Simulation summary

product complex for the gas-phase abstraction reaction RhCl3 + SiH3 → RhCl2 + SiH3Cl, doublet / ωB97X-D3(BJ) / Rh-Si distance (additional bond between the two reactants): 2.34 Å / Rh-Si Mayer bond order (additional bond between the two reactants): 0.60 / Rh-H distance (additional bond between the two reactants): 1.70 Å / Rh-H Mayer bond order (additional bond between the two reactants): 0.36 / total Hirshfeld charge on the first reactant's atoms: -0.22 e / net spin population on the first reactant's atoms: 1.00
gaseous Rh(SiH3)(CO)3, name: tricarbonyl(silyl)rhodium / ωB97X-D3(BJ) / Rh-Si distance: 2.409 Å / shortest Rh-C distance (center to ligand): 1.920 Å / longest Rh-C distance (center to ligand): 1.958 Å / smallest C-Rh-C angle: 98 degrees / largest C-Rh-C angle: 163 degrees / smallest C-Rh-Si angle: 81 degrees